First-principles data

crystal, case, method, remark, result
"slab model of the orthorhombic Pca21 HfO₂ (010) surface (free-standing, 6 cation layers)", "polarization along c, NH₃ adsorbed on both sides, 2 per side per 26 Å² surface cell", r2SCAN+rVV10, not checked against measurements, mean surface M–(μ_4-O) bond distance 2.18 Å; average Bader charge on surface O atoms bonded to 4 cations -1.34 e; average metal–OH bond length of surface μ_2-OH 2.15 Å; mean QTAIM charge of surface OH with 2 nearest-neighbour cations -0.73 e
"slab model of the orthorhombic Pca21 Hf₀.₅Zr₀.₅O₂ (010) surface (free-standing, 2 cation layers)", "P ∥ c, alternating Hf/Zr planes, 2 H₂O(ads)/27 Å² on each face", r2SCAN+rVV10, not checked against measurements, mean surface M–(μ_4-O) bond distance 2.17 Å; average Bader charge on surface O atoms bonded to 4 cations -1.34 e; average M–OH bond length for surface OH coordinated to 1 cation 2.00 Å; average Bader charge per surface OH with 1 cation neighbor -0.66 e; average metal–OH bond length of surface μ_2-OH 2.16 Å; mean QTAIM charge of surface OH with 2 nearest-neighbour cations -0.68 e
"slab model of the orthorhombic Pca21 ZrO₂ (111) surface (free-standing, 5 cation layers)", "polarization along c, HCl adsorbed on both sides, 1 per side per 46 Å² surface cell", r2SCAN+rVV10, not checked against measurements; it may have no barrier to the lower form; only metastable, "mean cation–O bond length for 4-coordinate O on the negatively polarized surface 2.20 Å; avg. O Bader charge (bound to 4 cations, negative polar face) -1.33 e; mean distance from OH to its 2 neighboring cations at the surface with negative polarization charge 2.17 Å; mean atoms-in-molecules (AIM) charge of OH shared by 2 cations on the negatively poled face -0.70 e"